DFT results

Rh5Al [P4/mmm], (110) surface, 7.7 Å film | HSE (remark: doubtful: it includes the strain energy of another functional's geometry) | surface formation energy 2.4 J m⁻²